Calculated properties

[MACE-MPA-0 (machine-learned potential)] Bi2Sb4As3Se3 [P-1, #2]: K0 = 28 GPa
[GGA-PBEsol] NaGeP [P6_3mc, #186]: K0 = 43 GPa
[SevenNet-l3i5 (machine-learned potential)] AlScGe2O7 [C2, #5]: K0 = 147 GPa
[GGA-PBEsol] Be3Zn3TeSe5 [Cm] (remark: doubtful: it relaxed to a cell whose proportions differ from the given one's by over 8%): K0 = 67 GPa
[MACE-MPA-0 (machine-learned potential)] Ti2PdNi3Al2 [P-4m2, #115]: K0 = 151 GPa
[BEEF-vdW] CrP2 [P-6m2]: K0 = 132 GPa
[PET-OMAD-S+D3(BJ) (machine-learned potential)] Rb2TeS2 [Cmc2_1, #36]: K0 = 26 GPa
[PET-OMat-S (machine-learned potential)] Ca4N2Se [Cmcm, #63]: K0 = 62 GPa
[r²SCAN] V6Mo3Al2Zn [Immm, #71]: K0 = 194 GPa
[PET-OMAD-S (machine-learned potential)] LiScSe2 [P-3m1, #164]: K0 = 43 GPa
[EAM (force field)] Co4Pt5 [I4/mmm]: K0 = 249 GPa
[MACE-MPA-0 (machine-learned potential)] TaW2N3 [P63mc]: K0 = 191 GPa
[HSE] Nb2PtAl3 [Cmmm, #65]: K0 = 169 GPa
[DFT-LDA] CdAlPS [R3m, #160]: K0 = 79 GPa
[GGA-PBEsol] Cu2CdGeTe2Se2 [Fmm2, #42]: K0 = 59 GPa
[rVV10] TaNbAgCl12 [P1]: K0 = 19 GPa
[SevenNet-0 (machine-learned potential)] ordered BeHg0.5Zn0.5Te2 [P3m1, #156]: K0 = 46 GPa
[GGA-PBEsol] TiNb2MoN4 [Pmm2]: K0 = 339 GPa
[PET-MAD-S 1.6 (machine-learned potential)] LaRu2Ga3 [P6/mmm, #191]: K0 = 115 GPa
[PET-MAD-S 1.6 (machine-learned potential)] Cs2SrI3Cl [Immm, #71]: K0 = 12 GPa
[HSE] Mg2Zr2Hg [I4/mmm, #139]: K0 = 70 GPa
[GGA-PBEsol] GaAl2BAs4 [Amm2]: K0 = 80 GPa
[GGA-PBEsol] CdGaAlSeS2Te [P1, #1]: K0 = 38 GPa
[PET-OMAD-S (machine-learned potential)] Y2Se3 [P21/m]: K0 = 30 GPa